{"compound": "Sn4InMg4", "space_group": "I4/m", "method": "DFT (r2SCAN)", "PDOS(E_F) of indium 5s orbitals per eV per atom of In": 0.11, "PDOS(E_F) of indium 5p orbitals per eV per atom of In": 0.47, "PDOS(E_F) of tin 5s orbitals per eV per atom of Sn": 0.071, "PDOS(E_F) of tin 5p orbitals per eV per atom of Sn": 0.62}